r²SCAN predicts that the H-decorated V_O near the interface of Hf₀.₅Zr₀.₅O₂/SiO₂/Si(001) (0.1 Å into a-Hf₀.₅Zr₀.₅O₂ from interface 2 (first SiO₂-Hf₀.₅Zr₀.₅O₂ interface)) (remark: one site in one model; not checked against measurements) has an E_bind(H) referenced to H interstitial 4.8 Å deep in a-Hf₀.₅Zr₀.₅O₂, EF = EC of Si, positive for binding of -0.31 eV.